DFT results

formula, system, theory, remark, center-to-ligand Os-C separation [Å]
gaseous OsCp, name: (cyclopentadienyl)osmium, ωB97X-D3(BJ), a structure keeps a stray imaginary mode, 2.120